crystal & symmetry & functional & formation energy [eV per atom] \\
\hline
orthorhombic AuCa2 & Pnma, #62 & DFT-r2SCAN & -0.6 \\
monoclinic MoSb2Se & P2_1/c, #14 & DFT-r2SCAN & -0.3 \\
orthorhombic Ba6PS4 & Cmcm, #63 & r²SCAN+rVV10 & -2.0 \\
tetragonal BiSn2La4 & I-42d, #122 & DFT-r2SCAN & -1.0 \\